crystal, symmetry, case, functional, remark, density of states within about 0.2 eV of the Fermi level [states/eV per atom]
ScZrRuAg, P4mm, "(110) surface, 9.0 Å film", r²SCAN+D3(BJ), -, 0.656
CoPt2Ge4, C2/m, "(110) surface, 9.5 Å film", HSE12, -, 0.203
MgScPt, No. 62, "(001) surface, 4.1 Å thick film", v2-sregTM, doubtful, 0.556
SrMg4, No. 87, "(100) surface, 10.8 Å thick film", HISS, "doubtful: the cells may differ in a second way, such as a distortion that only some of them made, so their differences needn't come from the stated change", 0.511